{"compound": "ordered Ga₀.₈₇₅Al₀.₁₂₅As", "space_group": "F-43m, cubic", "system": "magnesium interstitial defect, an ordered alloy", "method": "DD-RSH-CAM", "r_min(Mg–As), charge state q = +2 [angstrom]": 2.53}